First-principles data

| Crystal | Symmetry | Theory | Remark | Enthalpy of mixing ΔH_mix from the P6/mmm end members FeGe and FePb [meV/atom] |
|---|---|---|---|---|
| Fe3PbGe2 | P6/mmm | PET-OMat-S (machine-learned potential) | doubtful: the cell and its end members may not have kept one structure | 18.62 |